Computed values

With hybrid DFT (HSE06), we obtain for the (110) surface of LiH [Fm-3m] (18.3 Å film) an electron affinity (EA) of 1.07 eV.
Calculations on a neutral interstitial lithium atom in La5YO9 [Cm, monoclinic] (30-atom supercell, elemental reference states) with SevenNet-0 (machine-learned potential) yield a defect formation enthalpy ΔHf of 1.11 eV.
Calculations on PbGe2Si3C3Sn3 [Cm, monoclinic] with MS2 yield a density of states within about 0.4 eV of the Fermi energy of 0.223 states/eV per atom.
With SevenNet-l3i5 (machine-learned potential), we obtain for the (100) surface of YZnAsO [P4/nmm] (5.9 Å film) a surface energy of 0.91 J/m2.
Calculations on the (11-20) ordered CdS0.5Se0.5 surface [P3m1, trigonal] (6.3 Å thin film) with DFT (LDA) yield an ionization potential (IP) of 6.05 eV.
With DFT-PBE, we obtain for the (10-10) surface of PtNiTe2 [P-3m1] (7.2 Å film) a mean nearest-neighbour distance of 2.669 Å, a film thickness (nucleus to nucleus) of 5.756 Å and a minimum distance between any two atoms of 2.644 Å.
With DFT (r2SCAN), we obtain for ZrTi3O8 [P2/m] a length of lattice vector a of 4.654 Å, a lattice parameter b of 3.041 Å and a c-axis length of 9.328 Å.
Calculations on an antimony substitutional on lead (site 3 of 3) in Pb6SeTe5 [P-3m1, trigonal] (1-in-18 replacement) with DFT (r2SCAN) yield a ΔE_sub of 1.78 eV.
Calculations on the (100) In3PAsSb surface [Imm2, orthorhombic] (8.6 Å thin film) with AM05 yield an electron affinity (EA) of 3.88 eV.
With DFT-PBE, we obtain for the (110) Fe2CoNi surface [Pmmm, orthorhombic] (8.2 Å thin film) a density of states within about 0.2 eV of the Fermi energy of 1.179 states/eV per atom, a spin polarization near EF of -68.11 % and a maximum spin magnetic moment on a single atom of 2.804 μB.
With DFT-PBE, we obtain for a thin film exposing the (001) face of Cr (≈10 Å thick, Cr → Ni substitution at the outermost Cr sites) (remark: doubtful) an E_vac − EF of 4.61 eV.
With DFT-PBE, we obtain for the (010) FeCoNi surface [Imm2, orthorhombic] (8.8 Å thin film) a density of states within about 0.2 eV of the Fermi energy of 1.138 states/eV per atom, a spin polarization near EF of -72.36 % and a maximum spin magnetic moment on a single atom of 2.947 μB.